First-principles data

According to transition-state theory on rev-vdW-DF2//r2SCAN+rVV10 (no better than guessing on published processes), the initial uptake of MoOCl4 after the inhibitor aniline (100 Pa; a layer with a one-molecule gap in each cell wherever it stays) on bare TiN(100) versus amorphous SiO2 with 4.1 OH per nm² (precursor pressure of 10 Pa) (remark: this method missed its lab check on sticking probabilities; first steps on ideal surfaces, not a film's selectivity; one patch of a glass that a learned potential made; the slab has a lower form; this approach missed its lab check on selectivity; uptake on TiN(100) may be too high) has an orders of magnitude in uptake-rate ratio, TiN(100) over SiO2, at 250 °C of 2.3, an orders of magnitude in uptake-rate ratio, TiN(100) over SiO2, at 400 °C of 2.9 and an orders of magnitude in uptake-rate ratio, TiN(100) over SiO2, at 550 °C of 3.2. According to optB88-vdW//rev-vdW-DF2, cyclo[CCCH(O)CHCH]* on Ir(211) (remark: the same calculation in rev-vdW-DF2 missed its lab check) has a formation energy E_f with respect to gaseous H2O, CH4 and H2 of 5.64 eV. According to r2SCAN-D4//ωB97X-D3(BJ), gaseous tBuI (name: tert-butyl iodide) (remark: this method's mean absolute error is over its lab check's limit) has a vertical IP of 8.89 eV. At the hybrid DFT (HSE06) level, H interstitial defect in a low-density amorphous InGaZnO4 network (4.75 g cm⁻³) (N = 168 atoms, sample 1) (remark: a learned potential made the glass; not checked against measurements; the RPA puts such levels lower in energy) shows a (+1/-1) transition level below the conduction band minimum (most stable site for each charge state, hydride only for charge -1) of -0.44 eV and an Ec − E(+1/-1), lowest-energy site for each charge state of -0.16 eV. At the PBEsol (partly with r2SCAN force constants) + T-matrix and Boltzmann transport level, O at the P position (O_P) in gallium(III) phosphide (defect charge +1, carrier-phonon scattering not included) (remark: the same calculation in r2SCAN missed its lab check on dopants that give free carriers; the defect's scattering is probably a little low; rough, as an atom is too loosely held to be harmonic) shows a 300 K lattice thermal conductivity at a defect density of 1E17 cm-3 of 95.7 W/(m·K), a lattice thermal conductivity at 300 K for a defect concentration of 1 × 10¹⁸ cm⁻³ of 88.7 W/(m·K), a kL (300 K, defect conc. 1e19 cm⁻³) of 65.0 W/(m·K), a κ_latt(300 K) at a defect concentration of 1×10²⁰ cm⁻³ of 29.8 W/(m·K) and a lattice thermal conductivity (LTC) with 1 × 10^21 defects/cm^3 at T = 300 K of 9.67 W/(m·K). At the PBE0-D3(BJ)/SMD//B3LYP-D4 with no outer waters level, the aqueous equilibrium [PtCl(H2O)3]⁺ + Cl⁻ ⇌ [PtCl2(H2O)2] + H2O (remark: the same calculation in ωB97M-V/SMD missed its lab check; the method's mean absolute error on like measurements is 8.8 log units) shows a lg K for complex formation at 25 °C of 15.8. According to CCSD(T)//ωB97X-D3(BJ), the polar dissociation of an isolated B(OH)2 molecule to B(OH)⁺ and OH⁻ by electron impact (remark: not checked against measurements) has a 0 K thermochemical limit for the reaction of 12.07 eV. At the DFT (r2SCAN) level, F segregant at the Ta-terminated Ir(111)/WC-type TaN(0001) coincidence interface (most stable interstitial site, one solute atom per 1.02 nm², matched at 16:13 surface cells, rotated by 13.9°, TaN strained by 2.7% and 2.7%) (remark: not checked against measurements; an idealized interface, with no sites tried inside the TaN) shows an impurity segregation energy with respect to the substitutional position in bulk Ir (negative = attractive) of -4.25 eV. At the LAK on r2SCAN geometries level, an O atom (bonded to 1 In, 1 Ga and 2 Zn; 3.22 Å from the defect) at an O vacancy (charge +2; the missing O was bonded to 2 In, 1 Ga and 1 Zn; nearest metals Zn at 2.1 Å, In at 2.4 Å, Ga at 2.5 Å, In at 2.7 Å and Zn at 3.3 Å) in amorphous indium gallium zinc oxide with an atomic ratio of In:Ga:Zn = 3:1:1 (remark: such values missed their lab check; a learned potential made the glass; includes a lasting rearrangement of the glass) shows a nuclear quadrupole coupling constant C_Q of ¹⁷O of -1.12 MHz. At the r2SCAN-D4//ωB97X-D3(BJ) level, the reactant complex of the gas-phase ligand exchange Si(CH3)3(N(CH3)2) + SiH2Cl2 → SiCl(CH3)3 + SiH2ClN(CH3)2 (multiplicity: singlet) (remark: not checked against measurements) shows an enthalpy relative to the separated reactants at 298 K of -17.5 kJ mol⁻¹. At the HSE06 on r2SCAN geometries level, an O atom (bonded to 2 Ga and 1 Zn; 3.17 Å from the defect) at an O vacancy (charge 0; the missing O was bonded to 2 Ga and 2 Zn; nearest metals Ga at 1.4 Å, Ga at 1.6 Å, Zn at 2.1 Å, Zn at 2.6 Å and Ga at 3.4 Å) in amorphous Ga-Zn oxide (Ga:Zn = 2:1) (remark: such values missed their lab check; a learned potential made the glass) shows a nuclear quadrupole coupling constant C_Q of ¹⁷O of 5.40 MHz. At the ωB97M(2)//PBE0-D3(BJ) level, the gas-phase reaction GeCl(NH2)3 → GeCl(NH2)2 + NH2 (remark: not checked against measurements) shows an enthalpy of bond dissociation at 298 K of 371.3 kJ mol⁻¹.